[RPBE//rev-vdW-DF2] atomic H coadsorbed with Cp on Mo(110) (Cp preadsorbed at 2.3 per nm²), 1.75 nm² cell (remark: the same calculation in rev-vdW-DF2 missed its lab check on clean surfaces; the clean surface's cell may differ in width): change in adsorption energy from the clean surface (positive if weaker) = 0.04 eV
[rev-vdW-DF2] RhCp(CO)2 adsorbed on Rh(111) precovered with 3.8 NH per nm², 1.57 nm² cell (remark: this method missed its lab check on clean surfaces; it may split as it lands): change in adsorption energy from the clean surface (positive if weaker) = 0.30 eV
[RPBE//rev-vdW-DF2] atomic Ti adsorbed on Si-terminated C54-TiSi2(111) precovered with 2.2 Ti(Cp) per nm², 1.82 nm² cell (remark: the same calculation in rev-vdW-DF2 missed its lab check on clean surfaces; the program warned about an electronic state; the clean surface's cell may differ in width): change in adsorption energy from the clean surface (positive if weaker) = 0.44 eV
[optB88-vdW//rev-vdW-DF2] Cu(hfac)(vtms) adsorbed on Al-terminated θ-CuAl2(001) precovered with 21.9 Cu per nm², 1.83 nm² cell, hfac: hexafluoroacetylacetonate, vtms: vinyltrimethylsilane, SiC5H12 (remark: the same calculation in rev-vdW-DF2 missed its lab check on clean surfaces; the surface itself rearranges; the layer rearranges into a lower form than its reference; it may split as it lands; the layer is metastable; it binds differently on the clean surface): change in adsorption energy from the clean surface (positive if weaker) = 1.35 eV
[rev-vdW-DF2] SiH3SiH2SiH2 adsorbed on Si-terminated CoSi2(111) precovered with 6.3 CH2CHCH2 per nm², 1.12 nm² cell (remark: this method missed its lab check on clean surfaces; the surface itself rearranges; the layer rearranges into a higher form than its reference, and a lower one may exist; an adsorbed state may be short-lived; a pose with a barely broken bond is lower; the search may have missed a lower arrangement of the layer): change in adsorption energy from the clean surface (positive if weaker) = 1.94 eV
[RPBE//rev-vdW-DF2] NH2 adsorbed on Ru(0001) precovered with 1.3 PhEt per nm², 1.59 nm² cell, PhEt: ethylbenzene (remark: the same calculation in rev-vdW-DF2 missed its lab check on clean surfaces; the clean surface's cell may differ in width): change in adsorption energy from the clean surface (positive if weaker) = 0.17 eV
[optB88-vdW//rev-vdW-DF2] SiH3Cl adsorbed on Si-terminated tetragonal MoSi2(112) precovered with 12.1 O per nm², 1.24 nm² cell (remark: the same calculation in rev-vdW-DF2 missed its lab check on clean surfaces; the surface itself rearranges; the layer has a lower arrangement that the search missed; may include a further rebuilding of the surface; it binds differently on the clean surface): change in adsorption energy from the clean surface (positive if weaker) = -0.26 eV
[RPBE//rev-vdW-DF2] Ni(iPr-dad)2 adsorbed on Ni/Si-terminated NiSi(111) precovered with 13.0 Si per nm², 1.54 nm² cell, iPr-dad: 1,4-diisopropyl-1,4-diazabutadiene (remark: the same calculation in rev-vdW-DF2 missed its lab check on clean surfaces; the search may have missed a lower arrangement of the layer; it binds differently on the clean surface): change in adsorption energy from the clean surface (positive if weaker) = -0.31 eV
[RPBE//rev-vdW-DF2] CH3CH2I adsorbed on Ir(111) precovered with 1.9 hfac per nm², 1.61 nm² cell, hfac: hexafluoroacetylacetonate (remark: the same calculation in rev-vdW-DF2 missed its lab check on clean surfaces; the clean surface's cell may differ in width): change in adsorption energy from the clean surface (positive if weaker) = 0.68 eV
[optB88-vdW//rev-vdW-DF2] atomic C adsorbed on Al/Sc-terminated Al3Sc(111) precovered with 13.8 Al per nm², 1.16 nm² cell (remark: the same calculation in rev-vdW-DF2 missed its lab check on clean surfaces; an adsorbed atom has sunk below the surface): change in adsorption energy from the clean surface (positive if weaker) = -0.06 eV
[rev-vdW-DF2] Ru(tmm)(CO)3 adsorbed on Al-terminated RuAl(100) precovered with 14.9 Al per nm², 1.61 nm² cell, tmm: trimethylenemethane (remark: this method missed its lab check on clean surfaces; the surface itself rearranges; an adsorbed state may be short-lived; the layer is metastable; it binds differently on the clean surface): change in adsorption energy from the clean surface (positive if weaker) = -0.14 eV
[r2SCAN+rVV10//rev-vdW-DF2] AlH3(N(CH3)3) adsorbed on Al/Ni-terminated NiAl(110) precovered with 1.8 (Cp) per nm², 1.64 nm² cell (remark: the same calculation in rev-vdW-DF2 missed its lab check on clean surfaces; the clean surface's cell may differ in width): change in adsorption energy from the clean surface (positive if weaker) = 0.14 eV